YTh4 in Immm was studied in DFT (r2SCAN), where its heat of formation equals 0.0 eV/atom. Lu2Se in P63/mmc was studied in DFT (r2SCAN), where its heat of formation equals -1.2 eV/atom. Within DFT (r2SCAN), Co7Ni3 in Amm2, no. 38 is found to have a heat of formation of 0.0 eV/atom. Within DFT (r2SCAN), β-DyAl3 is found to have a heat of formation of -0.5 eV/atom. Within DFT (r2SCAN), La3RhO6 in R-3 is found to have a heat of formation of -3.0 eV/atom. Within rev-vdW-DF2, VSe2 (vanadium(IV) selenide) in P6_3/mmc, no. 194 is found to have a heat of formation of -0.7 eV/atom. Within DFT (r2SCAN), LiLa4AlO8 in Cmmm is found to have a heat of formation of -3.5 eV/atom. Li5Ni3Mn2O10 in P-1, no. 2 was studied in r2SCAN+U, where its heat of formation equals -1.9 eV/atom. corundum-type indium sesquioxide in R-3c, no. 167 was studied in r2SCAN+rVV10, where its heat of formation equals -1.9 eV/atom. In experiments on it, the formation enthalpy is -925.92 kJ/mol (α, 298 K). Within r2SCAN+rVV10, AgGa5Se8 in P-42m, no. 111 is found to have a heat of formation of -0.6 eV/atom. Within DFT (r2SCAN), ScVGe in I4/mmm, no. 139 (non-spin-polarized) is found to have a heat of formation of -0.6 eV/atom. Within r2SCAN+rVV10, BaGa2I6 in P4_2/m, no. 84 is found to have a heat of formation of -1.0 eV/atom.